Computed values

Formula; Space group; System; Method; Result
α-AlB4Lu; -; -; r2SCAN; daylight through a 10 nm film 36 %
Sc3Se6Y; P21/m; manganese incorporated on the scandium sublattice, site 2e at 0.71 0.25 0.98, in the growth that favours it most; r2SCAN with HSE06 band edges; "formation energy with Fermi level at valence band top (charge +2) 0.51 eV; formation energy with Fermi level at valence band top (charge +1) 0.19 eV; formation energy with Fermi level at valence band top (charge 0) 0.39 eV; formation energy with Fermi level at valence band top (charge -1) 0.92 eV"